First-principles data

formula & symmetry & case & method & remark & highest zone-center phonon frequency [cm⁻¹] \\
\hline
tetragonal SrZn2Al2 & I4/mmm & - & DFT-PBEsol & without LO-TO splitting & 253 \\
Zr5Al & Cmmm & on the lattice of Zr5In & DFT-r2SCAN & without LO-TO splitting & 234 \\
cubic Sr3SbBr3 & Pm-3m & - & DFT-r2SCAN & without LO-TO splitting & 162 \\
trigonal In5AlAs6 & P3m1 & under uniaxial strain of -2.25% in the [1-100] direction & N12 & without LO-TO splitting & 365 \\
tetragonal Ag2HgGeTe4 & I-4 & biaxially strained by -1.5% in the (001) plane & MACE-MPA-0 (machine-learned potential) & without LO-TO splitting & 174 \\
Rh2CoNi & C2/m & - & DFT-r2SCAN & without LO-TO splitting & 253 \\
Mg4STe3 & Cm & - & DFT-r2SCAN & without LO-TO splitting & 326 \\
rhombohedral LaAlO3 & R-3c & - & r²SCAN+D3(BJ)-ATM & without LO-TO splitting & 775 \\